DFT results

Formula  Symmetry  System  Theory  Remark  E_surf [J/m^2]
D011 Al3Ni  -  (001) face, 4.8 Å thick  MEAM (force field)  -  0.83
RbNbS3  Cmc21  (110) surface, 12.2 Å film  AM05  doubtful: it includes the strain energy of another functional's geometry  0.07